Simulation summary

Within WC, rhombohedral MgSiSb2 (space group R-3m) (remark: doubtful: it includes the strain energy of another functional's geometry) is found to have an energy relative to the Pna21 structure of 43.67 meV/atom.